## Nb6Cr5Ni in Immm, No. 71, -3.6% strain along the [001] axis, no transverse cell relaxation
DFT-HSE06 results
calculated band gap: 0.00 eV

## MgSn2O3 in C2/m, No. 12, (001)-plane biaxial strain: -2%
rev-vdW-DF2 results
remark: doubtful
electron effective mass: 0.62 electron masses

## HfMoNb in P3m1, No. 156
sX-LDA results
calculated band gap: 0.00 eV

## SrCuSb in P63/mmc, No. 194, fixed CaCuSb cell
DFT-r2SCAN results
remark: doubtful: the gap is so narrow that the bands may be crossed or inverted
calculated band gap: 0.02 eV